Calculated properties

Fe4B3(001) surface (C2/c, #15), d_slab = 11.1 Å by PBEsol -> N(E) within ~0.2 eV of E_F 0.676 states/eV per atom, spin polarisation of the electronic states near the Fermi level -41.06 %, maximum local spin moment 2.186 μ_B
TiNi4Al5(110) surface (P4/mmm, #123), d_slab = 6.0 Å by r2SCAN+rVV10 -> N(E) within ~0.2 eV of E_F 0.633 states/eV per atom
Zr2PtSi2Ge(100) surface (Pmn21, #31), d_slab = 4.0 Å by PBEsol -> N(E) within ~0.2 eV of E_F 0.696 states/eV per atom
HfTiN2 (I41/amd) by PBEsol -> N(E) within ~0.2 eV of E_F 0.375 states/eV per atom
MgZn2(001) surface (C2/c, #15), d_slab = 12.1 Å by PBEsol -> N(E) within ~0.2 eV of E_F 0.271 states/eV per atom
Ti (R-3m) by LDA -> N(E) within ~0.2 eV of E_F 1.302 states/eV per atom, mean Fermi speed 2.658 10⁵ m/s
Ni2Ag2In5Bi(11-20) surface (P3m1, #156), d_slab = 6.8 Å by HISS -> N(E) within ~0.2 eV of E_F 0.326 states/eV per atom
Mn2Co3Al(100) surface (Cmmm, #65), d_slab = 7.9 Å by LDA -> N(E) within ~0.2 eV of E_F 0.961 states/eV per atom, spin polarisation of the electronic states near the Fermi level 13.40 %, maximum local spin moment 3.073 μ_B
NbPd2 (I4/mmm, #139) by optB88-vdW -> N(E) within ~0.2 eV of E_F 0.751 states/eV per atom, mean Fermi speed 3.190 10⁵ m/s
Sc3GeS2(11-20) surface (P-3m1, #164), d_slab = 5.6 Å by r2SCAN -> N(E) within ~0.2 eV of E_F 0.629 states/eV per atom
WRu2Zn (Fm-3m), (110) surface, 6.4 Å film by r2SCAN+SOC (remark: doubtful) -> N(E) within ~0.2 eV of E_F 0.828 states/eV per atom
ScZrPtPd (F-43m) by r2SCAN -> N(E) within ~0.2 eV of E_F 0.795 states/eV per atom, mean Fermi speed 4.642 10⁵ m/s